Within PBEsol, tetragonal RbAgSi2 in P4/mmm is found to have an enthalpy of formation of 0.6 eV per atom.